formula, space group, case, theory, remark, electron work function [eV]
Ag2V3S6Se (10-10) surface, "P-62m, hexagonal", 9.4 Å film, PBEsol, -, 4.67
BaPt (11-20) surface, "P63/mmc, hexagonal", 10.0 Å film, HSE06, -, 2.15
MoReS4, -, "neutral missing Mo atom (site 1 of 2) in a sheet, 36-atom cell", HSE06, "doubtful: a missing or small moment may come from starting with too little spin, or none", 5.12
Ba2Pt3Zn6, P-62m, "(10-10) surface, 13.5 Å film", HSE06, -, 2.76
ScAsS, P4/nmm, "(100) surface, 5.5 Å film", HISS, -, 5.06
CuPtSb (001) surface, "Cmce, orthorhombic", 12.9 Å film, vdW-DF3-opt2, -, 4.89
WCuAl (11-20) surface, "P3112, trigonal", 8.8 Å film, HISS, -, 4.44
MgHfIr2 (110) surface, "Fm-3m, cubic", 11.2 Å film, optB88-vdW, -, 4.61
Ta10Nb, -, "(001) film, about 7 Å thick ({510} on the underlying cubic axes), with Ti for the outermost Ta", vdW-DF3-opt1, -, 3.72
Y2Ni2Sn (010) surface, "Immm, orthorhombic", 8.3 Å film, r2SCAN+rVV10, -, 3.96
Hf2Nb2CN3 (110) surface, "P2/m, monoclinic", 5.3 Å film, PBEsol, -, 3.71
MgAl2B6, -, "(10-10)-cut slab, about 14 Å thick ({11-20} on the underlying hexagonal axes), with Ga for the outermost Al", r2SCAN, -, 4.83
Sr4Mg3Zn2 (110) surface, "C2/m, monoclinic", 8.5 Å film, HSE06, -, 2.60
Ba5Mg (100) surface, "C2/m, monoclinic", 6.8 Å film, HSE06, -, 2.41
BaMgAu2Ga (100) surface, "I-4m2, tetragonal", 6.6 Å film, r2SCAN, -, 3.17
YScInAl (110) surface, "F-43m, cubic", 5.0 Å film, r2SCAN+SOC, -, 3.40